Relaxed structures from a DFT study of the aqueous oxidation of the Si-Sb bond of SiF3-SbH2 (a cluster model of antimony-doped silicon) by H2O2; 3 further explicit waters, multistep oxidation

They can include metastable forms and fragments. Learned potentials proposed many of the starting structures.

The reactants' complex (3 F, 10 H, 5 O, 1 Sb and 1 Si atoms, singlet), relaxed in B3LYP-D4 in a continuum of water:
20
pbc="F F F"
F 2.754 -1.612 -1.567
Si 2.072 -0.17 -1.788
F 2.82 0.357 -3.125
F 2.713 0.788 -0.665
Sb -0.48 -0.039 -2.079
O 1.212 -0.274 1.859
O 1.037 -1.118 0.704
O -1.508 -1.839 1.112
O -2.511 0.693 1.314
O -0.064 2.004 1.028
H -0.543 -1.745 -1.924
H -0.251 -0.165 -3.78
H 0.818 0.586 1.563
H 0.098 -1.447 0.818
H -1.871 -2.23 0.302
H -1.939 -0.95 1.183
H -1.691 1.233 1.251
H -2.874 0.887 2.192
H 0.081 2.217 0.092
H 0.128 2.825 1.51

The products' complex (3 F, 10 H, 5 O, 1 Sb and 1 Si atoms, singlet), relaxed in B3LYP-D4 in a continuum of water:
20
pbc="F F F"
F -0.808 1.368 -2.625
Si -1.289 0.355 -1.342
F -2.54 -0.178 -2.248
F -1.7 -0.708 -0.112
Sb 1.767 0.026 -2.89
O 0.219 -0.429 -1.491
O -1.507 1.647 -0.316
O -0.759 1.411 2.325
O 0.948 -2.124 0.221
O 0.343 -1.075 2.612
H 2.242 1.392 -1.963
H 2.798 -0.991 -1.961
H 0.495 -1.144 -0.778
H -1.321 2.517 -0.699
H -1.557 1.499 2.868
H -1.07 1.514 1.395
H 0.767 -1.739 1.125
H 1.912 -2.209 0.16
H -0.047 -0.168 2.52
H 1.107 -0.965 3.199

An intermediate (3 F, 10 H, 5 O, 1 Sb and 1 Si atoms, singlet), relaxed in B3LYP-D4 in a continuum of water:
20
pbc="F F F"
F 3.295 0.246 -0.97
Si 1.639 0.005 -1.236
F 1.713 -1.48 -0.507
F 1.885 -0.195 -2.845
Sb 1.159 2.185 0.134
O -0.596 -1.332 -2.135
O -0.141 -0.121 -1.438
O -1.586 -0.496 0.656
O -1.735 1.418 2.378
O -0.037 -2.338 1.54
H -0.22 2.67 -0.764
H 2.204 3.084 -0.891
H -0.875 -0.964 -2.992
H -2.396 2.082 2.123
H -1.624 0.285 1.313
H -1.043 -0.227 -0.168
H 0.672 -2.236 0.877
H -0.896 1.908 2.425
H -1.041 -1.255 1.081
H -0.377 -3.239 1.416
